DFT results

According to PET-MAD-S 1.6 (machine-learned potential), a (100) slab of NNb3 [Pnma, No. 62] (11.0-Å-thick slab) has a surface formation energy of 2.5 J m-2.

At the HSE06 level, Re substituting for Al (4-fold site) in theta-Al2O3 [C2/m] (1 in 12) shows an a of 11.42 Å, a b-axis lattice constant of 2.902 Å, a lattice constant c of 5.898 Å and a relative change in mean atomic volume of 0.670 %.

At the MS-PBEl level, a (100) slab of Mg3S2Se [Immm, No. 71] (5.6-Å-thick slab) shows an electron affinity (EA) of 3.6 eV.

At the LDA level, a (010) slab of Co4NiRu [Amm2, No. 38] (7.5-Å-thick slab) shows a magnetic moment per atom of 1.2 μ_B/atom.

At the PBEsol+D3 level, Mg6S5Se [C2/m, No. 12] shows a theoretical largest Eg near the Fermi energy of 2.491 eV and a theoretical HOMO-LUMO gap of 2.491 eV.

According to r2SCAN, AlAsBaO8P [P3m1, No. 156] has a bulk modulus B of 78 GPa.

At the HSE06 level, an Ir atom occupying a Fe lattice site (IrFe) (site 1 of 2) in 6H-BaFeO3 (1/6 substitution) shows a density of states within about 0.4 eV of the Fermi energy of 0.062 states/eV per atom, a spin polarisation near the Fermi level of -88.35 %, a total spin moment ms of the cell of 23 μB and a largest single-site spin moment (m_max) of 4.079 μB.

At the rigid-ion Morse (force field) level, a (010) slab of GeO8TiZr2 [Imm2, No. 44] (9.9-Å-thick slab) shows a surface formation energy of 1.8 J m-2.

According to r2SCAN, a (110) slab of Ir5Ta4Zn [P4/mmm, No. 123] (8.1-Å-thick slab) has a surface formation energy of 2.8 J m-2.

At the MS-PBEl level, an atomically thin sheet of Mo2ReS5Te [Cm, No. 8] (2-layer stack) (remark: doubtful) shows a vacuum work function of 4.5 eV.

At the HSE06 level, a (001) slab of B3CV3 [Cmcm, No. 63] (4.4-Å-thick slab) shows a density of states within about 0.2 eV of the Fermi energy of 0.339 states/eV per atom.

At the LDA level, PdSi7O16 [P1] (middle pair) (remark: doubtful: it includes the strain energy of another functional's geometry) shows a pair interaction energy E_int (negative values indicate attraction) of 0.033 eV.